Formula; Symmetry; System; Functional; Remark; Result
YIn2Ga9N12; P1; -3% biaxial strain in the (010) plane; MACE-MPA-0 (machine-learned potential); -; "energy relative to the unstrained cell 19.68 meV/atom; mean in-plane stress, positive in tension -8.452 GPa"
Heusler TiFe₂Sn; -; -1.5% equibiaxial strain in (001); PET-OMAD-S (machine-learned potential); -; "energy relative to the unstrained cell 6.685 meV/atom; mean in-plane stress, positive in tension -5.445 GPa"
zinc-blende AlP; F4̄3m; (111) biaxial strain, ε_∥ = +1.6%, ε_⊥ = 0; MACE-MPA-0 (machine-learned potential); -; "energy relative to the unstrained cell 7.515 meV/atom; mean in-plane stress, positive in tension 3.525 GPa"
Lu₂Si₂O₇; Fd3̄m; -1% [110] uniaxial strain; MACE-MPA-0 (machine-learned potential); -; "energy relative to the unstrained cell 0.912 meV/atom; uniaxial stress, positive in tension -3.001 GPa"
BaAuInAs₂; P3m1; -1.5% [0001] uniaxial strain; rev-vdW-DF2; -; "energy relative to the unstrained cell 1.129 meV/atom; uniaxial stress, positive in tension -0.852 GPa"
MgSnSiO₅; Amm2; +0.8% [001] uniaxial strain; r²SCAN; -; "energy relative to the unstrained cell 0.477 meV/atom; uniaxial stress, positive in tension 1.715 GPa"
HgGeO₃; R32; -1% equibiaxial strain in (0001); PBEsol; -; "energy relative to the unstrained cell 2.910 meV/atom; mean in-plane stress, positive in tension -3.819 GPa"
YBiSbO4Br; I4/mmm; -0.75% biaxial strain in the (001) plane; PBEsol; -; "energy relative to the unstrained cell 1.443 meV/atom; mean in-plane stress, positive in tension -1.911 GPa"
Cr2PbGeI2; -; sheet, +1% biaxial strain in its plane; PET-OMat-S (machine-learned potential); -; "energy relative to the unstrained cell 1.136 meV/atom; mean in-plane stress, positive in tension 0.699 N/m"
Li2TaVO6; R3; +3% uniaxial strain along [0001]; MACE-MPA-0 (machine-learned potential); -; "energy relative to the unstrained cell 5.076 meV/atom; uniaxial stress, positive in tension 5.264 GPa"
rock-salt AgCl; -; +1.5% [001] uniaxial strain; r²SCAN+D4; -; "energy relative to the unstrained cell 0.652 meV/atom; uniaxial stress, positive in tension 0.658 GPa"
SrTiO₃; Amm2; +2% equibiaxial strain in (010); rigid-ion Morse (force field); doubtful; "energy relative to the unstrained cell 10.20 meV/atom; mean in-plane stress, positive in tension 6.561 GPa"